Mg2CdZnO4 (P4mm) by DFT-PBE -> cell parameter a 3.129 Å, unit-cell edge length c 9.013 Å, mass per unit volume 5.463 g/cc, average nearest-neighbor distance 2.106 Å, minimum interatomic distance 2.031 Å
ordered TiSn0.5Si0.5O4 (I-4m2, tetragonal) by mBJ -> orientationally averaged effective hole mass (harmonic average) 1.634 m_0
Al3BN4 (P-42m, tetragonal), neutral aluminum vacancy (site 1 of 2), +2.4% biaxial (001) strain, 32-atom supercell, elemental reference states by PW91 (remark: doubtful: it includes the strain energy of another functional's geometry) -> energy of formation 7.72 eV
NbVO4 (P21/c, monoclinic), neutral niobium vacancy, 36-atom supercell by DFT-PBEsol -> average outward displacement of the defect's nearest neighbors 0.161 Å, maximum host-atom displacement Δr_max 0.247 Å
ordered In0.5Ga0.5Sb (Cm, monoclinic), (010) surface plane, film 11.4 angstroms in thickness by r2SCAN+D3(BJ)-ATM -> calculated electronic band gap 0.00 eV [experiment: bulk In0.5Ga0.5Sb (alloy, F-43m): band gap = 0.34 eV]
MoNbN2 (P-6m2), neutral Mo vacancy, 36-atom cell, from the pure elements by DFT-PBEsol (remark: doubtful: it includes the strain energy of another functional's geometry) -> energy of formation -1.03 eV
manganese aluminum germanide, (100) surface slab, thickness ≈ 10 Å by DFT-PBE -> calculated electronic band gap 0.00 eV
Ga6Te3Se2S, atomically thin sheet by HSE06@PBE (remark: doubtful) -> EA 3.45 eV
ordered Al0.5Ga0.5P0.5As0.25Sb0.25 (Cm, monoclinic), (010) surface plane, film 6.0 angstroms in thickness by DFT-PBEsol -> valence band maximum below the vacuum level 5.20 eV
CoIr2 (Immm, orthorhombic), (100) surface plane, film 6.7 angstroms in thickness by DFT-PBEsol -> calculated electronic band gap 0.00 eV
silicon dioxide, (0001) surface slab, ≈13 Å thick, O → Se substitution at the outermost O sites by DFT (LDA) -> EA 4.25 eV
MoTaSe4, substitutional bismuth on the tantalum site in a sheet, 25% Bi doping by DFT-PBE -> mean density of states in a window of roughly ±0.4 eV centred on E_F 0.398 states/eV per atom